formula & space group & system & method & E_strained − E_unstrained [meV/atom] & mean biaxial stress (tension positive) [GPa] \\
\hline
Sc3In2N5 & I4/mmm & -3% biaxial strain in (001), no Poisson relaxation & DFT (PBEsol) & 35.82 & -17.40 \\
SiC7 & P-43m & ε_biax = +2.4% in the (001) plane & GFN1-xTB (tight binding) & 17.84 & 16.66 \\